Simulation summary

* amorphous Al2O3 with 7.2 OH per nm², carrying the product of Ru(dmbd)(CO)3 → Ru(dmbd)(CO)2* + CO, reaction Ru(dmbd)(CO)2* + H2 → Ru(dmbd)(CO)2(H2) (which leaves the surface), 1.11 nm² cell: r2SCAN+rVV10 (remark: one patch of a glass that a learned potential made; the slab has a lower form) Ru–H separation at the saddle point for the bond that forms 2.52 Å, dTS(Ru–O) of the bond cleaved in the reaction 2.99 Å, lower bound on the magnitude of the imaginary vibrational frequency at the transition state 216 cm⁻¹, ΔZPE‡ relative to the separated reactants 0.06 eV